DFT results

We ran r2SCAN meta-GGA on MnGaAl intermetallic [P4/nmm] and found that its incompressibility is 89 GPa.

We ran r2SCAN meta-GGA on the yttrium scandium chromium oxide Y8Sc23CrO48 [P2] and found that its incompressibility is 176 GPa.

We ran r2SCAN meta-GGA on the lithium magnesium scandium oxide LiMg6ScO8 [Fm-3m] and found that its incompressibility is 154 GPa.

We ran r2SCAN meta-GGA on the cobalt titanium oxide CoTiO3 [R3c] and found that its incompressibility is 196 GPa.

We ran r2SCAN meta-GGA on the lutetium mercury nitride Lu3HgN [Pm-3m] and found that its incompressibility is 108 GPa.

When Sr5Ti2N6 [P-1] is calculated with r2SCAN meta-GGA, the incompressibility is 80 GPa.

We ran r2SCAN+U on Mg3CrV16O36 [P1] and found that its incompressibility is 73 GPa.

When the manganese germanide Mn12Ge5 [C2/m] is calculated with r2SCAN meta-GGA, the incompressibility is 68 GPa.

When Li2In2GeSe6 [Cc] is calculated with r2SCAN meta-GGA, the incompressibility is 25 GPa.

We ran r2SCAN+rVV10 on TaW7 intermetallic [Im-3m] and found that its incompressibility is 312 GPa.

When the hafnium niobium carbide HfNb4C4 [I4/m] is calculated with r2SCAN meta-GGA, the incompressibility is 236 GPa.

We ran r2SCAN meta-GGA on the zirconium germanide Zr3Ge [P4_2/n] and found that its incompressibility is 116 GPa.